{"compound": "rock-salt BaO", "space_group": "Fm-3m", "method": "r2SCAN+rVV10", "shear modulus [GPa]": 38, "Young's modulus (Y) [GPa]": 99, "lab value": "shear modulus = 36.7 GPa"}
{"compound": "alpha-AlH4Li", "method": "r²SCAN", "shear modulus [GPa]": 11, "Young's modulus (Y) [GPa]": 26}
{"compound": "Lu2SSe2", "space_group": "Immm, #71", "method": "r2SCAN+rVV10", "shear modulus [GPa]": 35, "Young's modulus (Y) [GPa]": 86}
{"compound": "Bi2SbTe3", "space_group": "P-3m1", "method": "r2SCAN+rVV10", "shear modulus [GPa]": 20, "Young's modulus (Y) [GPa]": 48.9}
{"compound": "SrP3", "space_group": "C2/m", "method": "r²SCAN", "shear modulus [GPa]": 30, "Young's modulus (Y) [GPa]": 74}
{"compound": "BiTe3Y4", "space_group": "I4/mmm, #139", "method": "r2SCAN+rVV10", "shear modulus [GPa]": 31, "Young's modulus (Y) [GPa]": 80}
{"compound": "Sb2AsS2", "space_group": "C2/m", "method": "r2SCAN+rVV10", "shear modulus [GPa]": 22, "Young's modulus (Y) [GPa]": 55}
{"compound": "delafossite CuFeO2", "method": "r2SCAN+U", "shear modulus [GPa]": 50, "Young's modulus (Y) [GPa]": 135}
{"compound": "TlAlO2", "space_group": "Fd-3m", "method": "r²SCAN", "shear modulus [GPa]": 37, "Young's modulus (Y) [GPa]": 101}
{"compound": "CuAlSnSe4", "space_group": "I-4", "method": "r²SCAN", "shear modulus [GPa]": 23, "Young's modulus (Y) [GPa]": 57}
{"compound": "CdTe", "method": "r2SCAN+rVV10", "shear modulus [GPa]": 13.6, "Young's modulus (Y) [GPa]": 36.8, "lab value": "shear modulus = 14.2 GPa, Young's modulus = 38.1 GPa (literature aggregate value)"}
{"compound": "LiNbO3-type FeGaO3", "space_group": "R3c, #161", "method": "r²SCAN", "shear modulus [GPa]": 92, "Young's modulus (Y) [GPa]": 243}
{"compound": "As4Mg3Ni7", "space_group": "C2/m, #12", "method": "r²SCAN", "shear modulus [GPa]": 43, "Young's modulus (Y) [GPa]": 117}
{"compound": "In2S2Te", "space_group": "Cc, #9", "method": "r2SCAN+rVV10", "shear modulus [GPa]": 12, "Young's modulus (Y) [GPa]": 32}
{"compound": "AlK2NaO3", "space_group": "Cmme, #67", "method": "r²SCAN", "shear modulus [GPa]": 41, "Young's modulus (Y) [GPa]": 101}
{"compound": "Na2O2", "space_group": "P-62m, #189", "method": "r²SCAN", "shear modulus [GPa]": 35, "Young's modulus (Y) [GPa]": 87}
{"compound": "Mo", "method": "r²SCAN", "shear modulus [GPa]": 127, "Young's modulus (Y) [GPa]": 330, "lab value": "shear modulus = 125.6 GPa, Young's modulus = 331 GPa (wire)"}
{"compound": "F7GdZr", "space_group": "P2_1, #4", "method": "r2SCAN+rVV10", "shear modulus [GPa]": 29, "Young's modulus (Y) [GPa]": 66}
{"compound": "Al2AsCuSe2", "space_group": "I-4m2, #119", "method": "r2SCAN+rVV10", "shear modulus [GPa]": 34, "Young's modulus (Y) [GPa]": 89}
{"compound": "CuSeO3", "space_group": "P-1", "method": "r²SCAN", "shear modulus [GPa]": 18, "Young's modulus (Y) [GPa]": 43}
{"compound": "AgCl5V", "space_group": "P-1, #2", "method": "r²SCAN", "shear modulus [GPa]": 6, "Young's modulus (Y) [GPa]": 16}
{"compound": "C4MoTa4", "space_group": "I4/m, #87", "method": "r²SCAN", "shear modulus [GPa]": 196, "Young's modulus (Y) [GPa]": 480}
{"compound": "O8V3Zn", "space_group": "Iba2, #45", "method": "r2SCAN+U", "shear modulus [GPa]": 46, "Young's modulus (Y) [GPa]": 122}
{"compound": "KLaTe2", "space_group": "R-3m, #166", "method": "r²SCAN", "shear modulus [GPa]": 16, "Young's modulus (Y) [GPa]": 40}